At the r²SCAN level, Ti$_{3}$TaIn$_{2}$ (P$\bar{3}$m1) shows a length of lattice vector a of 4.677 Å, a lattice constant c of 5.783 Å, a D$_{calc}$ of 8.400 g/cc, a mean nearest-neighbour distance of 2.817 Å and a minimum interatomic distance of 2.782 Å.